At the r2SCAN level, heavily indium-doped β-Ga2O3 (C2/m) with dopants occupying 8.33% of the gallium sites (3.2×10²¹ atoms/cm³) (periodic array of neutral dopants, site beside 6 O, at the undoped r2SCAN lattice) (remark: not checked against measurements) shows an average relative change in lattice parameter for an unconstrained cell of 0.891 %, a lattice strain along a if the cell were freed of 0.912 %, a lattice strain along b if the cell were freed of 1.135 %, a lattice strain normal to a and b if the cell were freed of 0.626 %, a fractional lattice constant change divided by dopant number density of 2.81 Å^3 and a calculated band gap change due to dopant-induced lattice strain alone of -0.210 eV.

According to r2SCAN, InGaZnO4 (R3m) with Ce on 25% of the Ga sites (3.1×10²¹ cm⁻³) (crystal with Ga and Zn in separate layers, periodic array of neutral dopants, at the undoped r2SCAN lattice) (remark: not checked against measurements) has an average relative change in lattice parameter for an unconstrained cell of 1.910 %, a c-axis strain εc for an unconstrained cell of 1.329 %, a basal-plane strain upon cell relaxation of 2.201 %, a fractional lattice constant change divided by dopant number density of 6.23 Å^3 and a calculated band gap change due to dopant-induced lattice strain alone of -0.206 eV.

At the r2SCAN level, Si3Ge (P-4m2) with Sn on 6.25% of the Ge sites (7.5×10²⁰ cm⁻³) (ordered alloy, periodic array of neutral dopants, at the undoped r2SCAN lattice) (remark: not checked against measurements) shows an average relative change in lattice parameter for an unconstrained cell of 0.250 %, a c-axis strain εc for an unconstrained cell of 0.260 %, a basal-plane strain upon cell relaxation of 0.246 %, a fractional lattice constant change divided by dopant number density of 3.32 Å^3 and a calculated band gap change due to dopant-induced lattice strain alone of 0.016 eV.

According to r2SCAN, hexagonal GaN (P63mc) in which S substitutes for 1.39% of the N (dopant concentration 6.1×10²⁰ cm⁻³) (neutral dopants arranged periodically, cell fixed to the undoped r2SCAN cell) (remark: not checked against measurements) has an average relative change in lattice parameter for an unconstrained cell of 0.360 %, a c-axis strain εc for an unconstrained cell of 0.435 %, a basal-plane strain upon cell relaxation of 0.322 %, a fractional lattice constant change divided by dopant number density of 5.89 Å^3 and a calculated band gap change due to dopant-induced lattice strain alone of -0.076 eV.